Simulation summary

compound & symmetry & case & method & remark & E_form [eV] \\
\hline
Ca2ZrSnN4 & #10 & neutral calcium vacancy (site 1 of 2), 32 atoms per supercell, pure elements as reference & PBEsol & - & 5.89 \\
SrNbO3 & #167 & neutral oxygen vacancy, 40 atoms per supercell, pure elements as reference & HSE06 & doubtful: it includes the strain energy of another functional's geometry & 6.08 \\
Sc3ZnO & #221 & neutral zinc vacancy, 40 atoms per supercell, pure elements as reference & LDA & - & 3.79 \\
lithium orthoniobate (Li3NbO4) & #31 & neutral native oxygen interstitial, 32 atoms per supercell, pure elements as reference & HSE06 & - & 1.28 \\
AuCu2Zn & #123 & neutral antisite gold on the copper sublattice, 32 atoms per supercell, pure elements as reference & HSE06 & doubtful: it includes the strain energy of another functional's geometry & 0.18 \\
TaW7 & R-3m & neutral B interstitial, 32-atom cell, W-rich & PET-OMat-S (machine-learned potential) & - & 1.97 \\
Ca2AgAl7 & P4mm & neutral Al vacancy (site 3 of 5), 40-atom cell, from the pure elements & r2SCAN & - & 1.08 \\
ThZrTiO6 & #8 & neutral antisite titanium on the thorium sublattice, 36 atoms per supercell, pure elements as reference & r2SCAN & - & 4.19 \\
Cd3SnSe4 & #123 & neutral selenium vacancy (next to 2 Cd and 4 Sn), 32 atoms per supercell, pure elements as reference & PET-MAD-S 1.6 (machine-learned potential) & - & 1.85 \\
Mg3ZnIn2 & #123 & neutral antisite magnesium on the indium sublattice, 24 atoms per supercell, pure elements as reference & MS-B86bl & doubtful: it includes the strain energy of another functional's geometry & 0.13 \\
Nb6WIr & Amm2 & neutral W-on-Ir antisite, 32-atom cell, from the pure elements & N12 & doubtful: it includes the strain energy of another functional's geometry & 1.37 \\
cadmium diarsenide (CdAs2) & #92 & neutral arsenic vacancy (site 1 of 2), supercell of 24 atoms, under arsenic-rich conditions & BEEF-vdW & - & 1.22 \\
Cd2Zn3Te5 & #160 & neutral cadmium vacancy (site 1 of 2), 40 atoms per supercell, pure elements as reference & PBEsol & - & 2.06 \\
Ag2CuSn & P4/mmm & neutral Cu-on-Sn antisite, 32-atom cell, from the pure elements & PET-MAD-S 1.6 (machine-learned potential) & - & 0.35 \\
In8P7Sb & #160 & neutral antisite antimony on the indium sublattice (site 7 of 8), 48 atoms per supercell, pure elements as reference & r2SCAN+D3(BJ)-ATM & doubtful: this method may have relaxed the cell to another structure than the given one & 1.59 \\
ZrPd2Si2 & #36 & neutral antisite palladium on the silicon sublattice (5-fold site), 30 atoms per supercell, pure elements as reference & r2SCAN & - & 1.61 \\
AuCoO2 & #166 & neutral cobalt vacancy, 28 atoms per supercell, pure elements as reference & PBEsol & - & 2.79 \\
Sc3Hf5N8 & #166 & neutral antisite scandium on the hafnium sublattice (site 2 of 3), 32 atoms per supercell, pure elements as reference & mBEEF & doubtful: it includes the strain energy of another functional's geometry & -0.76 \\
Ti2IrAl3 & P63/mmc & neutral Ti vacancy, 36-atom cell, from the pure elements & HSE06 & doubtful: it includes the strain energy of another functional's geometry & 3.18 \\
SrAuAs & #194 & neutral arsenic vacancy, 24 atoms per supercell, pure elements as reference & r2SCAN & doubtful & 2.72 \\
Fe3CoNi8 & Cmmm & neutral Fe-on-Ni antisite (site 1 of 3), 24-atom cell, from the pure elements & PBEsol & - & 0.24 \\
ZrTiTa2Si8 & #38 & neutral antisite silicon on the tantalum sublattice, 36 atoms per supercell, pure elements as reference & PBEsol & doubtful: it relaxed to a cell whose proportions differ from the given one's by over 8% & 2.63 \\
Ir5AuZn6 & #71 & neutral antisite gold on the iridium sublattice (site 1 of 3), 24 atoms per supercell, pure elements as reference & HSE06 & doubtful: it includes the strain energy of another functional's geometry & -0.34 \\
Al6P4AsSb & Pm & neutral As vacancy, 48-atom cell, from the pure elements & PBEsol & - & 3.73 \\